Task: estimate the HSE06 ΔSCF on r2SCAN+rVV10 geometries result for an S atom (in C2H5S; bonded to C, and to 2 Hf of the surface) of the adsorbed product of the step OH* + EtSH → SEt* + H2O on hydroxylated monoclinic HfO2(-111), with 2.3 terminal OH and 2.3 bridging OH per nm² (coverage 0.76 per nm²) (remark: its lab check passed, but had no case like this; the product may have lower forms).
Answer: S 2p3/2 XPS binding energy referred to the vacuum level of the surface before adsorption and calibrated to a single measured peak 166.61 eV

Task: estimate the PBEsol ΔSCF on r2SCAN+rVV10 geometries result for an S atom (bonded to 2 O) of intact adsorbed SO2 on p(2×2) asymmetric-dimer reconstruction of clean Si(100) (at a coverage of 0.85/nm²) (remark: its lab check passed, but had no case like this; less sure, as electrons probably drifted into a level that the hole pulls down).
Answer: S 2p3/2 XPS binding energy referred to the vacuum level of the surface before adsorption and calibrated to a single measured peak 169.39 eV

Q: What does PBEsol ΔSCF on r2SCAN+rVV10 geometries give for an S atom (bonded to 2 O, and to 2 Ir of the surface) of intact adsorbed SO2 on bare Ir(111) (coverage 0.98 per nm²)?
A: The binding energy E$_{b}$ of the sulfur 2p3/2 level with respect to the Fermi energy after calibration to one experimental line is 165.10 eV.

Task: estimate the r2SCAN ΔSCF on r2SCAN+rVV10 geometries result for an S atom (in SH; bonded to H, and to Si of the surface) of reacted H2S (split into SH (on Si) and H (on Ge)) on bare Si0.5Ge0.5(100), with buckled dimers (p(2×2)) (coverage 0.82 per nm²) (remark: its lab check passed, but had no case like this; one random arrangement of the alloy; other products may be lower).
Answer: S 2p3/2 XPS binding energy referred to the vacuum level of the surface before adsorption and calibrated to a single measured peak 167.20 eV

Q: What does RPBE ΔSCF on r2SCAN+rVV10 geometries give for an S atom (in SH; bonded to H, and to Si of the surface) of reacted H2S (split into SH (on Si) and H (on Si)) on bare (010) surface of NiSi (space group Pnma, b < a and b < c) (at a coverage of 0.89/nm²) (remark: its lab check passed, but had no case like this; the thin slab distorts; the surface is metastable, as it has a lower form; other products may be lower)?
A: The binding energy E$_{b}$ of the sulfur 2p3/2 level with respect to the Fermi energy after calibration to one experimental line is 162.09 eV.

Task: estimate the PBEsol ΔSCF on r2SCAN+rVV10 geometries result for an S atom (in CH3S; bonded to C, and to 3 Ru of the surface) of reacted MeSH (split into CH3S (on Ru) and H (on Ru)) on bare Ru(0001) (coverage 0.99 per nm²) (remark: its lab check passed, but had no case like this; other products may be lower).
Answer: binding energy E$_{b}$ of the sulfur 2p3/2 level with respect to the Fermi energy after calibration to one experimental line 163.00 eV

Task: estimate the HSE06 ΔSCF on r2SCAN+rVV10 geometries result for an S atom (in CH3O3S; bonded to 3 O and C) of the adsorbed product of the step OH* + MeSO3H → O3SMe* + H2O on hydroxyl-covered monoclinic ZrO$_{2}$($\bar{1}$11) with a bridging OH density of 4.5 × 10¹⁴ cm⁻² (at a coverage of 0.75/nm²) (remark: its lab check passed, but had no case like this; the product may have lower forms).
Answer: S 2p3/2 XPS binding energy referred to the vacuum level of the surface before adsorption and calibrated to a single measured peak 173.78 eV

Q: What does RPBE ΔSCF on r2SCAN+rVV10 geometries give for an S atom (in F3S; bonded to 3 F, and to O of the surface) of reacted SF6 (split into F3S (on O) and 3 × F (on Mo)) on Mo(110)-(2×1)-O (θ = 1/2, 3-fold hollow sites) (at a coverage of 0.89/nm²) (remark: its lab check passed, but had no case like this; other products may be lower)?
A: The binding energy E$_{b}$ of the sulfur 2p3/2 level with respect to the Fermi energy after calibration to one experimental line is 167.93 eV.

Task: estimate the HSE06 ΔSCF on HSE06+D3(BJ) geometries result for the mean line of the regular S atoms inside the monolayer MoS2 in a stack of h-BN on monolayer MoS2 (remark: one small model of the interface).
Answer: core-level S 2p3/2 binding energy (from the valence band maximum of monolayer MoS2, calibrated to one measured line) 160.79 eV

Q: What does PBEsol ΔSCF on r2SCAN+rVV10 geometries give for an S atom (bonded to 3 O and C) of intact adsorbed MeSO3H on dried amorphous SiO2, with strained, exposed Si and 1.4 free OH per nm² (coverage 0.69 per nm²) (remark: its lab check passed, but had no case like this; one small patch, and a learned potential made the glass; the surface is metastable, as it has a lower form; at best metastable, as a reacted form is lower)?
A: The S 2p3/2 XPS binding energy referred to the vacuum level of the surface before adsorption and calibrated to a single measured peak is 175.35 eV.

Q: What does r2SCAN ΔSCF on r2SCAN+rVV10 geometries give for an S atom (in C2H5S; bonded to C, and to 3 Rh of the surface) of reacted EtSH (split into C2H5S (on Rh) and H (on Rh)) on bare Rh(111) slab (at a coverage of 1.01/nm²) (remark: its lab check passed, but had no case like this; other products may be lower)?
A: The binding energy E$_{b}$ of the sulfur 2p3/2 level with respect to the Fermi energy after calibration to one experimental line is 162.87 eV.

Task: estimate the r2SCAN ΔSCF on r2SCAN+rVV10 geometries result for an S atom (bonded to 2 H, and to Ti of the surface) of intact adsorbed H2S on clean C54-TiSi$_{2}$(001) (at a coverage of 0.64/nm²) (remark: its lab check passed, but had no case like this; the thin slab distorts; the surface is metastable, as it has a lower form; at best metastable, as a reacted form is lower).
Answer: binding energy E$_{b}$ of the sulfur 2p3/2 level with respect to the Fermi energy after calibration to one experimental line 164.34 eV

Task: estimate the r2SCAN ΔSCF on r2SCAN+rVV10 geometries result for an S atom (bonded to H and C, and to Al of the surface) of intact adsorbed EtSH on amorphous Al2O3 with 7.2 OH per nm² (coverage 0.90 per nm²) (remark: its lab check passed, but had no case like this; one small patch, and a learned potential made the glass; the surface is metastable, as it has a lower form).
Answer: S 2p3/2 XPS binding energy referred to the vacuum level of the surface before adsorption and calibrated to a single measured peak 169.42 eV

Q: What does RPBE ΔSCF on r2SCAN+rVV10 geometries give for an S atom (in CH3O3S, which has no bond to the surface; bonded to 3 O and C; accepting an H bond from O) of reacted MeSO3H (split into CH3O3S (with no bond to the surface) and H (on O)) on TiN(111) with a complete O monolayer at the would-be N positions and 1/3 ML of H bound to O (at a coverage of 1.08/nm²) (remark: its lab check passed, but had no case like this; an idealized termination; other products may be lower; the hole is probably overscreened in this small cell)?
A: The binding energy E$_{b}$ of the sulfur 2p3/2 level with respect to the Fermi energy after calibration to one experimental line is 168.30 eV.

Task: estimate the HSE06 ΔSCF result for an added S atom (bonded to 2 Si at 2.12 Å with an angle of 114°; 1.9 Å into the Si from the interface) at a regular Si-Si bond with added S (charge 0; 1.5 Å into the Si from the interface) in a stack of model 3 of the SiO$_{2}$/Si(001) interface (remark: atoms' shifts narrowly missed their lab check; one small model of the interface).
Answer: E$_{VBM}$(Si) − E$_{CL}$(S 2p3/2), calibrated to one experimental line 161.40 eV

Task: estimate the RPBE ΔSCF on r2SCAN+rVV10 geometries result for an S atom (bonded to H and C, and to 2 Co of the surface) of intact adsorbed EtSH on bare Co(0001) (coverage 1.19 per nm²) (remark: its lab check passed, but had no case like this; at best metastable, as a reacted form is lower).
Answer: binding energy E$_{b}$ of the sulfur 2p3/2 level with respect to the Fermi energy after calibration to one experimental line 163.82 eV

Task: estimate the PBEsol ΔSCF on r2SCAN+rVV10 geometries result for an S atom (bonded to 3 Cu of the surface) of reacted COS (split into CO (on Cu) and S (on Cu)) on bare Cu(111) slab (at a coverage of 1.14/nm²) (remark: its lab check passed, but had no case like this; other products may be lower).
Answer: binding energy E$_{b}$ of the sulfur 2p3/2 level with respect to the Fermi energy after calibration to one experimental line 160.84 eV

Task: estimate the r2SCAN ΔSCF on r2SCAN+rVV10 geometries result for an S atom (in C4H4S; bonded to C, and to 2 Ru and Al of the surface) of reacted thiophene (rearranged) on clean (110)-oriented RuAl surface (at a coverage of 1.00/nm²) (remark: its lab check passed, but had no case like this; other products may be lower).
Answer: binding energy E$_{b}$ of the sulfur 2p3/2 level with respect to the Fermi energy after calibration to one experimental line 162.44 eV

Q: What does PBEsol ΔSCF on r2SCAN+rVV10 geometries give for an S atom (in C2H5S; bonded to C, and to 2 In of the surface) of the adsorbed product of the step OH* + EtSH → SEt* + H2O on hydroxylated cubic bixbyite In$_{2}$O$_{3}$(111) (3.4 bridging OH/nm²) (at a coverage of 0.56/nm²) (remark: its lab check passed, but had no case like this; the product may have lower forms)?
A: The S 2p3/2 XPS binding energy referred to the vacuum level of the surface before adsorption and calibrated to a single measured peak is 166.26 eV.

Q: What does RPBE ΔSCF on r2SCAN+rVV10 geometries give for an S atom (bonded to H and C, and to Al of the surface) of intact adsorbed EtSH on bare Al(111) slab (at a coverage of 0.91/nm²) (remark: its lab check passed, but had no case like this)?
A: The binding energy E$_{b}$ of the sulfur 2p3/2 level with respect to the Fermi energy after calibration to one experimental line is 163.84 eV.

Task: estimate the PBEsol ΔSCF on r2SCAN+rVV10 geometries result for an S atom (bonded to 2 C, and to Ni of the surface) of intact adsorbed thiophene on clean (110)-oriented NiAl surface (at a coverage of 1.08/nm²) (remark: its lab check passed, but had no case like this).
Answer: binding energy E$_{b}$ of the sulfur 2p3/2 level with respect to the Fermi energy after calibration to one experimental line 163.24 eV

Task: estimate the RPBE ΔSCF on r2SCAN+rVV10 geometries result for an S atom (bonded to 4 F) of gaseous sulfur tetrafluoride (SF4) (isolated molecule).
Answer: E$_{B}$(S 2p3/2) (E$_{vac}$ = 0, calibrated to one experimental line) 176.99 eV and sulfur 2p3/2 core-electron binding energy shift (ΔCEBE) from S bonded to 2 H in gaseous H$_{2}$S 6.79 eV

Q: What does PBEsol ΔSCF on r2SCAN+rVV10 geometries give for an S atom (in C2H5S; bonded to C, and to Ga of the surface) of reacted EtSH (split into C2H5S (on Ga) and H (on N)) on clean (10$\bar{1}$0)-oriented GaN surface (at a coverage of 1.01/nm²) (remark: its lab check passed, but had no case like this; other products may be lower)?
A: The S 2p3/2 XPS binding energy referred to the vacuum level of the surface before adsorption and calibrated to a single measured peak is 166.64 eV.

Q: What does r2SCAN ΔSCF on r2SCAN+rVV10 geometries give for an S atom (in CH3S; bonded to C, and to 3 W of the surface) of reacted MeSH (split into CH3S (on W) and H (on W)) on bare W(110) slab (at a coverage of 0.88/nm²) (remark: its lab check passed, but had no case like this; other products may be lower)?
A: The binding energy E$_{b}$ of the sulfur 2p3/2 level with respect to the Fermi energy after calibration to one experimental line is 163.04 eV.

Task: estimate the PBEsol ΔSCF on r2SCAN+rVV10 geometries result for an S atom (bonded to 2 C) of gaseous dimethyl sulfide (Me2S) (molecule in isolation).
Answer: E$_{B}$(S 2p3/2) (E$_{vac}$ = 0, calibrated to one experimental line) 169.01 eV and sulfur 2p3/2 core-electron binding energy shift (ΔCEBE) from S bonded to 2 H in gaseous H$_{2}$S -1.19 eV

Task: estimate the HSE06 ΔSCF on r2SCAN+rVV10 geometries result for an S atom (bonded to C and S; one of 2 alike) of gaseous dimethyl disulfide (Me2S2) (isolated molecule).
Answer: E$_{B}$(S 2p3/2) (E$_{vac}$ = 0, calibrated to one experimental line) 169.27 eV and sulfur 2p3/2 core-electron binding energy shift (ΔCEBE) from S bonded to 2 H in gaseous H$_{2}$S -0.93 eV